First-principles data

Within r²SCAN+rVV10, C7H10F6O3 [P21] is found to have a mean electron effective mass of 1.50 m_e.
Zr2Cu2Ga [P4/mbm] was studied in r²SCAN, where its field gradient Vzz (Zr) equals -8.63 ×10²¹ V/m², its field gradient's asymmetry (Zr) equals 0.42, its quadrupole coupling size (Zr) equals 36.7 MHz, its highest NQR line (Zr) equals 10.7 MHz, its field gradient Vzz (Cu) equals -1.76 ×10²¹ V/m² and its field gradient's asymmetry (Cu) equals 0.93.
Within r²SCAN+rVV10, Hg2TaV2S6 [P-1] is found to have a formation energy of -0.89 eV/atom.
Within r²SCAN shifted to the HSE06 gap, Co5MnSe8 [F-43m] is found to have a direct absorption at 589 nm of 44 per μm and an efficiency of an ideal solar cell 0.5 μm thick by direct absorption of 15.1 %.